formula & symmetry & case & method & result \\
\hline
monoclinic YBe2B13 & C2/m & - & r2SCAN+rVV10 & energy of formation -0.22 eV per atom \\
hexagonal Nd2Ni12P7 & P-6 & - & r²SCAN & energy of formation -0.78 eV per atom \\
beta-NaFeO2-type cadmium germanium nitride & - & - & r2SCAN+rVV10 & calculated band gap 1.46 eV \\
hexagonal Tc3Co(20-21) slab & P63/mmc & no spin & r²SCAN & work function 4.80 eV \\
tetragonal Tm6Ni3Zn2 & I4/mmm & - & r²SCAN & density 9.83 g/cm³; energy above competing phases 25 meV/atom; states at Fermi level 0.58 per eV per atom \\
monoclinic SnTa4Nb4O21 & P2/c & - & r²SCAN & shear modulus 69 GPa; Young's modulus 175 GPa \\
NbFeSn & F-43m & - & r²SCAN & volume 18.3 Å³ per atom \\
Na2VCl6 & R-3 & - & HSE06 & calculated band gap 2.39 eV \\
CeZr2N4 & Pnma & (001) surface & r²SCAN & ionization potential 4.35 eV \\
orthorhombic KTiTaO5 & Pnma & - & r²SCAN & energy of formation -3.04 eV per atom \\
orthorhombic Cs2NaAs & Cmcm & - & r2SCAN+rVV10 & shear modulus 6 GPa; Young's modulus 15 GPa \\
trigonal Al35VN36 & P3m1 & - & r²SCAN & volume 10.4 Å³ per atom \\
trigonal Ta2Pt2C & P-3m1 & - & r²SCAN & energy of formation -0.57 eV per atom \\
Ac2O3 & P-3m1 & - & r2SCAN+rVV10 & net moment 0.00 μB per atom \\
monoclinic ScHf5S8 & C2/m & - & r²SCAN & net moment 0.00 μB per atom \\
rhombohedral Ag2MgSn3Se2S6 & R-3m & - & r²SCAN & volume 22.9 Å³ per atom \\
Hf12Re5Os4Ag5 & Cmmm & - & r²SCAN & density 15.82 g/cm³; cohesive energy 6.61 eV/atom; states at Fermi level 0.301 per eV per atom \\
tetragonal GeSeS & I41/acd & - & r2SCAN+rVV10 & energy of formation -0.35 eV per atom \\
fcc nickel(111) slab & - & - & BEEF-vdW, on RPBE's structures & adsorption energy of H by BEEF-vdW -0.31 eV; adsorption energy of S by BEEF-vdW -1.82 eV; adsorption energy of H less that of S by BEEF-vdW 1.51 eV \\
rhombohedral barium metaplumbate (BaPbO3) & R-3c & - & r²SCAN & energy of formation -1.92 eV per atom \\
rhombohedral CuV13Mo14O77 & R3 & - & HSE06 & calculated band gap 0.79 eV \\
rhombohedral RhCu9Al8 & R-3m & - & r²SCAN & volume 13.6 Å³ per atom \\
hexagonal Al3BC & P63/mmc & - & HSE06 & calculated band gap 0.99 eV \\
LiMg23MnMo7N32 & Cm & - & r2SCANh & calculated band gap 2.26 eV \\